DFT results

antifluorite potassium hexabromorhenate in Fm-3m, cubic
functional: r²SCAN+rVV10 shifted to the HSE06 gap
static refractive index n(0): 1.99
optical dielectric constant: 3.97
index of refraction at 589 nm: 2.10
photon energy at which the direct absorption coefficient reaches 1 μm⁻¹: 3.03 eV
calculated absorption edge offset above Eg: 0.52 eV
photon energy at which the direct absorption coefficient reaches 10 μm⁻¹: 3.07 eV

monoclinic Sr3Au2Sb2 in C2/m, monoclinic
functional: r²SCAN+rVV10
electric field gradient Vzz at Sb: 32.0 ×10²¹ V/m²
η of the EFG at Sb: 0.62
Sb NQCC (absolute value): 420 MHz
Sb NQR frequency ν_NQR (highest line): 118 MHz

perovskite CaOsO3
functional: r2SCAN
Os 5d PDOS per atom integrated over occupied states: 5.7
normalized first moment of the occupied Os 5d projected density of states about EF: -4.02 eV
O 2p PDOS per atom integrated over occupied states: 5.1
normalized first moment of the occupied O 2p projected density of states about EF: -5.19 eV

tetragonal Sr2LaAg in P4mm, tetragonal
functional: r2SCAN
mean net atomic charge of Sr from Bader analysis: 0.70 e
mean net atomic charge of La from Bader analysis: 0.27 e
mean net atomic charge of Ag from Bader analysis: -1.67 e

Y3Mg3Ir2Zn in P-62m, 193Ir Mössbauer spectrum
functional: r2SCAN
Ir isomer shift relative to Ir metal: 2.01 mm/s

CrOBr in Pmmn
functional: r²SCAN+U+rVV10
electric field gradient Vzz at Cr: -2.92 ×10²¹ V/m²
η of the EFG at Cr: 0.18
Cr NQCC (absolute value): 10.6 MHz
Cr NQR frequency ν_NQR (highest line): 5.32 MHz
electric field gradient Vzz at O: -2.36 ×10²¹ V/m²
η of the EFG at O: 0.29

orthorhombic La2MnScSe5 in Cmc2_1, orthorhombic
functional: r2SCAN
partial DOS of La 5d states at EF per eV and La atom: 0.50
partial DOS of La 4f states at EF per eV and La atom: 0.23
partial DOS of Mn 3d states at EF per eV and Mn atom: 0.77
partial DOS of Sc 3d states at EF per eV and Sc atom: 1.54
partial DOS of Se 4p states at EF per eV and Se atom: 0.048

monoclinic In2UCl6 in P2_1/c, monoclinic
functional: r²SCAN+U
site-resolved magnetic moment (U): 1.89 Bohr magnetons

LaTiSbO6 in P-31c
functional: r2SCAN
E above hull: 8 meV atom⁻¹
cohesive energy: 5.98 eV per atom
mass density: 5.48 g/cm3
formation energy per atom including spin-orbit coupling: -2.838 eV per atom

LaRh2Ge in Cmcm
functional: r2SCAN
remark: metallic, and in good metals electrons carry most of the heat
K/G: 3.21
longitudinal sound velocity: 4.62 km/s
transverse elastic wave velocity vt: 2.17 km/s
Debye-averaged speed of sound: 2.44 km/s
Debye temperature: 269 K
minimum phonon thermal conductivity: 0.69 W/m·K

monoclinic CH4N5Cl in Cc, monoclinic
functional: r²SCAN+rVV10
shortest H–N distance: 1.02 angstrom
nearest-neighbour spacing d(N–N): 1.12 angstrom
shortest C–N distance: 1.31 angstrom
shortest H–Cl distance: 2.14 angstrom

W5P4 in I4/m
functional: r2SCAN
W 5d PDOS per atom integrated over occupied states: 5.2
normalized first moment of the occupied W 5d projected density of states about EF: -3.65 eV
P 3p PDOS per atom integrated over occupied states: 3.4
normalized first moment of the occupied P 3p projected density of states about EF: -4.94 eV

tetragonal MgIn2Al in P4mm, tetragonal
functional: r2SCAN
unscreened free-carrier plasma energy ħω_p: 8.84 eV
minimum unscreened plasma energy over polarizations: 7.57 eV
lowest-energy plasmon: 11.90 eV
LSPR quality factor −ε′/ε″ (λ = 633 nm): 2.9
total solar absorptance of an opaque surface: 9 %
visible light transmittance of a 10 nm film: 13 %

rhombohedral Rb3CuSe2 in R-3c, rhombohedral
functional: r²SCAN+rVV10
electron effective mass: 0.38 m_0

trigonal SrNiCuSi in P-3m1, trigonal
functional: r2SCAN
interband contribution to ε2 at 3 eV: 7.3
interband contribution to ε2 at 5 eV: 5.1

Pd5Cu2Bi in I4/mmm
functional: r2SCAN
maximum ρλ over the transport axes: 14.0 ×10⁻¹⁶ Ω m²

monoclinic RbMgSbS3 in P2_1/m, monoclinic
functional: r²SCAN+rVV10 shifted to the HSE06 gap
static refractive index n(0): 2.34
optical dielectric constant: 5.46
index of refraction at 589 nm: 2.55
Δn(λ → ∞): 0.399
birefringence value (Δn) at λ = 589 nm: 0.578
photon energy at which the direct absorption coefficient reaches 1 μm⁻¹: 2.66 eV

tetragonal TaNi4Zn3 in P4/mmm, tetragonal
functional: r2SCAN
electronic density of states at the Fermi level N(EF): 0.50 per eV per atom

cubic MnCo2 in Fd-3m, cubic
functional: r2SCAN
nearest-neighbour spacing d(Co–Co): 2.35 angstrom
shortest Mn–Co distance: 2.76 angstrom

Sc2Ni3Cu in P63/mmc
functional: r2SCAN
mean net atomic charge of Sc from Bader analysis: 1.50 e
mean net atomic charge of Ni from Bader analysis: -0.80 e
mean net atomic charge of Cu from Bader analysis: -0.60 e

triclinic C32H20Cu2Mo4N4O17 in P-1, triclinic
functional: r²SCAN+rVV10 shifted to the HSE06 gap
photon energy at which the direct absorption coefficient reaches 1 μm⁻¹: 3.77 eV
calculated absorption edge offset above Eg: 0.46 eV
photon energy at which the direct absorption coefficient reaches 10 μm⁻¹: 4.42 eV
linear absorption coefficient (direct transitions, 589 nm): 0.00 per μm
limiting efficiency of a 0.5-micrometre-thick solar cell based on the direct absorption spectrum: 0.6 %

cubic Pd7Sn in Fm-3m, cubic
functional: r2SCAN
Pd 4d PDOS per atom integrated over occupied states: 9.3
normalized first moment of the occupied Pd 4d projected density of states about EF: -2.53 eV
Sn 5s PDOS per atom integrated over occupied states: 1.3
normalized first moment of the occupied Sn 5s projected density of states about EF: -8.00 eV
Sn 5p PDOS per atom integrated over occupied states: 2.4
normalized first moment of the occupied Sn 5p projected density of states about EF: -4.24 eV

ZrNbAl6 in P4/mmm
functional: r2SCAN
Zr 4d PDOS per atom integrated over occupied states: 3.5
normalized first moment of the occupied Zr 4d projected density of states about EF: -1.93 eV
Nb 4d PDOS per atom integrated over occupied states: 4.7
normalized first moment of the occupied Nb 4d projected density of states about EF: -2.15 eV
Al 3p PDOS per atom integrated over occupied states: 2.1
normalized first moment of the occupied Al 3p projected density of states about EF: -3.48 eV

tetragonal Pt6CdSn in P4/mmm, tetragonal
functional: r2SCAN
Sn 5p PDOS per atom integrated over occupied states: 2.5
normalized first moment of the occupied Sn 5p projected density of states about EF: -5.18 eV

tetragonal La3Zn2 in P4/mmm, tetragonal
functional: r2SCAN
net spin moment: 0.00 μB/atom

rhombohedral Sc2AgZn16 in R3m, rhombohedral
functional: r2SCAN
Sc 3d PDOS per atom integrated over occupied states: 2.3
normalized first moment of the occupied Sc 3d projected density of states about EF: -1.56 eV
Ag 4d PDOS per atom integrated over occupied states: 9.8
normalized first moment of the occupied Ag 4d projected density of states about EF: -5.40 eV
Zn 3d PDOS per atom integrated over occupied states: 10
normalized first moment of the occupied Zn 3d projected density of states about EF: -7.85 eV

monoclinic CaLaFe2O6 in P2_1/m, monoclinic
functional: r²SCAN+U
La 5d PDOS per atom integrated over occupied states: 1.2
normalized first moment of the occupied La 5d projected density of states about EF: -3.37 eV
La 4f PDOS per atom integrated over occupied states: 0.2
normalized first moment of the occupied La 4f projected density of states about EF: -2.42 eV
Fe 3d PDOS per atom integrated over occupied states: 5.6
normalized first moment of the occupied Fe 3d projected density of states about EF: -5.99 eV

orthorhombic Cs2RbCaF5 in Immm, orthorhombic
functional: r2SCAN
ΔE(VB1–VB2): 0.01 eV

hexagonal YbFe2 in P6_3/mmc, hexagonal
functional: r2SCAN
absolute value of the spin moment μS at the Fe site (SOC included): 2.71 Bohr magnetons

monoclinic Ba3CaTe4 in P2/c, monoclinic
functional: r²SCAN+rVV10
shortest Ca–Te distance: 3.29 angstrom
shortest Ba–Te distance: 3.41 angstrom

tetragonal BaAg2Te2 in I4/mmm, tetragonal
functional: r²SCAN+rVV10 shifted to the HSE06 gap
calculated absorption edge offset above Eg: 0.07 eV
photon energy at which the direct absorption coefficient reaches 10 μm⁻¹: 2.24 eV
linear absorption coefficient (direct transitions, 589 nm): 6.3 per μm
limiting efficiency of a 0.5-micrometre-thick solar cell based on the direct absorption spectrum: 29.6 %

orthorhombic Mg5AgAu2 in Pbam, orthorhombic
functional: r2SCAN
colour parameter L*: 92
color coordinate a*: 3
b* (CIELAB color): 2
CIE 1976 a,b chroma: 4